First-principles data

## zinc-blende GeSi, fluorine interstitial paired with a phosphorus substitutional on silicon, an ordered alloy, charge 0, atom: Ge with 3 Si at 2.41 to 2.43 Å, 1 P at 2.44 Å and 1 F at 2.94 Å, 2.4 Å from the defect
r²SCAN ΔSCF results
remark: such values missed their lab check; one k-point can split like atoms by about 0.3 eV
Ge 2p XPS chemical shift relative to the defect-free host: 0.39 eV
initial-state Ge 2p binding-energy shift with respect to the pristine crystal: 0.37 eV
ΔE_B(Ge 2p) due to final-state effects (vs. the pristine host): 0.02 eV

## gas-phase reaction Ru(allyl)2(CO)2 + H2 → Ru(allyl)H(CO)2 + propene
PBE0-D3(BJ) results
remark: not checked against measurements; oxidative addition wasn't searched
enthalpy of activation at 298 K (one step, relative to separated reactants): 105.6 kJ/mol
entropic term ΔS‡ of the one-step barrier at 298 K and 1 bar, measured from separated reactants: -102 J/(mol K)

## thermal ALD, film: Mo3Si, starting surface: Mo3Si(110), Si-terminated, pulse sequence: MoCl4, SiCl4, H2, doses: 10 Pa for 2 s then 100 Pa for 10 s then 100 Pa for 10 s, with 5 s purges
a mean-field microkinetic model on optB88-vdW//rev-vdW-DF2 (worse than guessing on published processes) results
remark: this model missed its lab check; no growth of Mo3Si; that may be false, as this functional puts deposition too far uphill; not yet steady
net Mo atom uptake per ALD cycle at 100 °C: 0.025 atoms/nm²
net Si atom uptake per ALD cycle at 100 °C: -0.013 atoms/nm²

## (2×2)-O/Ru(0001) (0.25 ML, hcp hollow), C atom (in C5CrO5; bonded to O and Cr, and to 3 Ru of the surface; one of 2 alike) of reacted Cr(CO)6 (split into C5CrO5 (on Ru) and CO (on Ru)), coverage 0.99 per nm²
r²SCAN+rVV10 results
remark: other products may be lower
d(C–O): 1.23 Å
d(C–Cr): 1.91 Å
minimum C–Ru bond distance to the substrate: 2.25 Å
max. C-Ru bond length (adsorbate-substrate): 2.32 Å
perpendicular height above the outermost heavy atom of the adsorbate-free substrate: 0.6 Å

## model native oxide of Mo: a-MoO3, 4.1 OH nm⁻², reaction butanal → butanal* (bound by its C and its O), 1.46 nm² cell
r²SCAN+rVV10 results
remark: this method missed its lab check on barriers; a lower path may exist; one patch of a glass that a learned potential made
activation barrier from the adsorbed state: 1.12 eV
ΔE_TS (vs. separated reactants): 0.05 eV

## Ta on Si's site in a stack of amorphous SiO2 between TaN(001) electrodes with 4.0 more O per nm², 2.2 Å from the electrode's outer plane at interface 1, at a site bonded to 4 O, 8.0×10¹³ per cm²
LAK results
remark: one site in one model; the defect moves or rebonds away from this site; includes another atom's leaving its site; not checked against measurements
formation energy at the electrode's Fermi level (against bcc Ta and Si): -0.22 eV

## diamond-cubic Ge (Fd-3m), N on Ge's site next to interstitial O, at the measured lattice, charge +1, atom: Ge with 1 O at 1.76 Å, 1 N at 2.04 Å and 2 Ge at 2.51 Å, 1.8 Å from the defect
r²SCAN ΔSCF results
remark: such values missed their lab check; one k-point can split like atoms by about 0.3 eV
initial-state Ge 2p binding-energy shift with respect to the pristine crystal: 0.71 eV

## Br–Te pair (neutral atoms, isolated), lowest electronic state found, classical scattering by the repulsive part of the potential, by centre-of-mass energy
scalar-relativistic MP2 results
remark: not checked against measurements
σ_MT(E = 100 eV): 5.21 Å²
σ_MT(E = 300 eV): 3.24 Å²

## InGaZnO4 in the amorphous state, 12 O atoms (those within 4 Å of the defect) at an O vacancy holding one H (charge +1; as H on metal; the missing O was bonded to 1 In, 1 Ga and 1 Zn; nearest metals Ga at 2.0 Å, Zn at 2.0 Å, In at 2.5 Å, Zn at 3.2 Å and In at 3.4 Å)
r2SCAN results
remark: not checked against measurements; a learned potential made the glass; without the cell's charged background, about 0.2 eV higher per unit of positive charge
mean O 1s ΔBE (initial state, same atoms, defective minus defect-free): 0.13 eV

## gaseous CH3C(CH2)C(O)OCH2
ωB97M-V//ωB97X-D3(BJ) results
remark: not checked against measurements; a structure keeps a stray imaginary mode
ionization energy (adiabatic): 7.03 eV

## (2×1)-reconstructed Si(100) surface with each dimer atom capped by a single H, band of the Si-N stretch of N bonded to two C and Si (mixed with the motion of the slab's own bonds; one mode per cell) at the reacting site after the step Si-H* + Hf(NEtMe)4 → Si-NEtMe* + HfH(NEtMe)3, 1.2 nm² cell
rev-vdW-DF2 results
remark: the product may have lower forms
average length of the stretching bonds: 1.745 Å

## amorphous Si3N4, surface groups: 4.3 NH2/nm² + 4.3 NH/nm², inhibitor layer of hexanethiol (bound by HexSH → C6H13S* + H*, opening a bond of the surface), 1.16 nm² cell, 0.9 molecules per nm²
r²SCAN+rVV10 results
remark: one patch of a glass that a learned potential made; sensitive to the site; the slab has a lower form; this layer may not form
E_HOMO − E_vac of the slab: -4.50 eV
E_CBM − E_vac of the slab: -0.70 eV